Calculated properties

| compound | space group | system | theory | calculated minimum direct band gap [eV] |
|---|---|---|---|---|
| Ge2CO2 | #119 | - | GW (G0W0@PBE) | 2.663 |
| K2Ag2SiGeO6 | #5 | - | DFT-HSE06 | 2.819 |
| AlNbO4 | #113 | - | DFT-HSE06 | 4.400 |
| SnSiC2 | #156 | -1% uniaxial deformation along [0001] | HSE06@PBE | 2.775 |